Simulation summary

crystal, space group, system, functional, remark, density of states at the Fermi level [states/(eV atom)]
orthorhombic titanium disilicide (TiSi2), "Cmcm, No. 63", "Si randomly substituted for Ti, 9% of Ti sites, equivalent to 3.0 per 100 total lattice sites", r2SCAN on PBEsol geometries, many defects may have changed form on relaxing, 0.28
cubic titanium nitride (TiN), "Fm-3m, No. 225", "free-standing [111] nanowire (d = 0.94 nm), 54-atom Ti27N27 repeat unit", PBEsol on rescaled r2SCAN geometries, functionals differ widely on its moments, 0.547
Mo2N, I41/amd, "randomly placed O atoms on N sites, 12.0 per 100 lattice sites, or 36% of the N sites", DFT-PBEsol, "the perfect host distorts too; even the perfect host changes shape in PBEsol, so it may not keep this structure; a cell changed shape, which a film might not allow", 0.68
cubic tungsten (W), "Im-3m, No. 229", "freestanding 1.12 nm (110) film, 5 monolayers", RPBE on rescaled r2SCAN geometries, -, 0.743